Simulation summary

[DFT-PBE] trigonal AlAs₃BIn (space group P3m1), Cd substitutional on In (Cd_In), site fraction 1/4: substitution energy = 0.3 eV
[PET-MAD-S 1.6 (machine-learned potential)] tetragonal ordered Ta₀.₅Nb₀.₅Ru(110) surface (space group P4/mmm), 6.4-Å-thick slab: surface energy = 2.7 J/m2